Calculated properties

Calculations on Th3Tl5 (space group Cmcm) (+0.5% biaxial strain in the (001) plane) with r2SCAN yield a longest Th bond length in the first coordination shell of 3.635 Å and a strain along the (001) plane normal of -0.418 %.